- Nb4Co2N [Fd-3m, #227]: r2SCAN (remark: metallic, and in good metals electrons carry most of the heat) bulk/shear modulus ratio 2.24, longitudinal elastic wave velocity (vl) 6.55 km s⁻¹, transverse sound velocity 3.47 km s⁻¹, vm 3.88 km s⁻¹, θD 479 K, minimal lattice thermal conductivity (k_min) 1.3 W/m·K
- C10H8Cl2N2S2Sn [C2/c, #15]: r2SCAN+rVV10 bulk/shear modulus ratio 2.09, longitudinal elastic wave velocity (vl) 2.96 km s⁻¹, transverse sound velocity 1.60 km s⁻¹, vm 1.78 km s⁻¹, θD 226 K, minimal lattice thermal conductivity (k_min) 0.62 W/m·K
- C28H20Fe2N4O20Sr [P-1, #2]: r2SCAN+rVV10 bulk/shear modulus ratio 2.70, longitudinal elastic wave velocity (vl) 4.28 km s⁻¹, transverse sound velocity 2.13 km s⁻¹, vm 2.39 km s⁻¹, θD 328 K, minimal lattice thermal conductivity (k_min) 1.0 W/m·K
- K2Nd2IrO7 [R-3c, #167]: r2SCAN bulk/shear modulus ratio 2.05, longitudinal elastic wave velocity (vl) 4.75 km s⁻¹, transverse sound velocity 2.58 km s⁻¹, vm 2.88 km s⁻¹, θD 350 K, minimal lattice thermal conductivity (k_min) 0.92 W/m·K
- Y3NiAl3Si2 [P-62m, #189]: r2SCAN (remark: metallic, and in good metals electrons carry most of the heat) bulk/shear modulus ratio 1.40, longitudinal elastic wave velocity (vl) 6.50 km s⁻¹, transverse sound velocity 3.93 km s⁻¹, vm 4.34 km s⁻¹, θD 486 K, minimal lattice thermal conductivity (k_min) 1.1 W/m·K
- BaAuGe2 [Cmcm, #63]: r2SCAN (remark: metallic, and in good metals electrons carry most of the heat) bulk/shear modulus ratio 2.05, longitudinal elastic wave velocity (vl) 3.55 km s⁻¹, transverse sound velocity 1.93 km s⁻¹, vm 2.15 km s⁻¹, θD 220 K, minimal lattice thermal conductivity (k_min) 0.49 W/m·K
- Sr3Pt7Cu2 [R-3m, #166]: r2SCAN (remark: metallic, and in good metals electrons carry most of the heat) bulk/shear modulus ratio 2.44, longitudinal elastic wave velocity (vl) 4.05 km s⁻¹, transverse sound velocity 2.09 km s⁻¹, vm 2.34 km s⁻¹, θD 262 K, minimal lattice thermal conductivity (k_min) 0.65 W/m·K
- Ag2Mg2TeO6 [C2/m, #12]: r2SCAN bulk/shear modulus ratio 2.79, longitudinal elastic wave velocity (vl) 4.83 km s⁻¹, transverse sound velocity 2.38 km s⁻¹, vm 2.67 km s⁻¹, θD 332 K, minimal lattice thermal conductivity (k_min) 0.93 W/m·K